formula & symmetry & theory & bulk modulus K [GPa] \\
\hline
Mg2MnAsO6 & P1 & r2SCAN+U & 178 \\
CuBe$_{2}$GaS$_{4}$ & No. 121 & DFT (r2SCAN) & 92 \\
Y$_{3}$ZrN$_{4}$ & No. 65 & DFT (r2SCAN) & 193 \\
ScTiSn & No. 129 & r2SCAN+rVV10 & 90 \\
La4Zn2O & I4/mmm & DFT (r2SCAN) & 58 \\
In3Se4 & R-3m & r2SCAN+rVV10 & 41 \\
Ba2ScAs2 & Ibam & DFT (PBEsol) & 42 \\
Hf2Hg & I4/mmm & DFT (r2SCAN) & 123 \\
HfPtAl & No. 189 & DFT (r2SCAN) & 175 \\
Bi2GeO5 & Cmc21 & r2SCAN+rVV10 & 80 \\
Mg$_{2}$MnNb$_{2}$O$_{8}$ & No. 15 & r2SCAN+U & 143 \\
Heusler Au$_{2}$TiIn & - & DFT (r2SCAN) & 132 \\
Mg$_{2}$GaSbN$_{4}$ & No. 7 & r2SCAN+rVV10 & 145 \\
calcium gallate & No. 14 & DFT (r2SCAN) & 84 \\
MnFeGe2 & P21 & DFT (r2SCAN) & 92 \\
NiPdF$_{6}$ & No. 148 & r2SCAN+U & 50 \\
AuSbF6 & P-1 & DFT (r2SCAN) & 16 \\
Na$_{2}$Zn$_{3}$Al & No. 166 & DFT (r2SCAN) & 44 \\
Sr2CeO4 & Pbam & DFT (r2SCAN) & 103 \\
nevskite (bismuth monoselenide) & - & r2SCAN+rVV10 & 36 \\
CuHg2AlTe4 & Pmn21 & DFT (r2SCAN) & 46 \\
KMnBr$_{3}$ & No. 62 & r2SCAN+U+rVV10 & 25 \\
SmZrSn & No. 129 & DFT (r2SCAN) & 74 \\
As$_{4}$Se$_{5}$ & No. 4 & r2SCAN+rVV10 & 12 \\